Computed values

Al₃La₄Si (space group #25) | r2SCAN | d ln μ/d ln V of the magnetic moment μ 0.73 | modulus of hydrostatic compression 50.0 GPa
IrSr₄ (space group #64) | r2SCAN+rVV10 | d ln μ/d ln V of the magnetic moment μ 2.10 | modulus of hydrostatic compression 16.6 GPa
Pd₃Co₄ (space group #139) | r2SCAN | d ln μ/d ln V of the magnetic moment μ 0.30 | modulus of hydrostatic compression 192 GPa
WV₂Te₆ (space group #12) | r2SCAN+rVV10 | d ln μ/d ln V of the magnetic moment μ 1.52 | modulus of hydrostatic compression 28.1 GPa